Within PBEsol ΔSCF on r2SCAN+rVV10 geometries, a surface O atom (bonded to Si, and to O of the adsorbate; 2.3 Å below the adsorbate-free surface's top heavy atom) beside adsorbed atomic O on α-cristobalite SiO2(101) with 4.9 single silanols per nm² (coverage 0.61 per nm²) (remark: its lab check passed, but had no case like this; at best metastable, as a reacted form is lower; a bond of the surface opens; less sure, as electrons probably drifted into a level that the hole pulls down) is found to have a core-level O 1s binding energy (from the vacuum level of the adsorbate-free surface, calibrated to one measured line) of 539.01 eV and a core-level O 1s binding-energy shift (relative to the substrate's own line) of 1.07 eV.